PBEsol ΔSCF on r²SCAN+rVV10 geometries run on clean NiAl(110) slab, surface Ni atom (bonded to 6 Al and 4 Ni, and to B of the adsorbate; 0.1 Å below the adsorbate-free surface's top heavy atom) beside intact adsorbed BCl3, adsorbed at a surface density of 1.08 × 10¹⁴ per cm² (remark: its lab check passed, but had no case like this) finished: core-level Ni 2p3/2 binding energy (from the Fermi level, calibrated to one measured line) = 853.18 eV, core-level Ni 2p3/2 binding-energy shift (relative to the substrate's own line) = 0.30 eV
RPBE ΔSCF on r²SCAN+rVV10 geometries run on bare NiSi(010), in the setting Pnma, whose b is the shortest axis, surface Ni atom (bonded to 4 Si, and to N of the adsorbate; 0.1 Å above the adsorbate-free surface's top heavy atom) beside intact adsorbed N2O, coverage 0.89 per nm² (remark: its lab check passed, but had no case like this; the thin slab distorts; the surface is metastable, as it has a lower form; its calibration, in a metal, may not carry over; at best metastable, as a reacted form is lower; a bond of the surface opens) finished: core-level Ni 2p3/2 binding energy (from the Fermi level, calibrated to one measured line) = 852.93 eV